DFT results

single Cu adatom on Ru(0001) with In in a quarter of its top layer | RPBE (remark: not checked against measurements; the added element's arrangement is assumed) | adatom migration barrier for hopping in the most favourable direction 0.536 eV
a single Mo adatom on two layers of pseudomorphic Ru on Cu(111) | PBEsol (remark: not checked against measurements; the adatom is partly embedded, or the surface buckles under it; probably depends on the cell's size; the added element's arrangement is assumed) | adatom migration barrier for hopping in the most favourable direction 0.783 eV | exchange diffusion barrier with a surface atom 1.431 eV
Al adatom on Mo(110) | RPBE (remark: the same calculation in r2SCAN+rVV10 missed its lab check on barriers) | adatom migration barrier for hopping in the most favourable direction 0.444 eV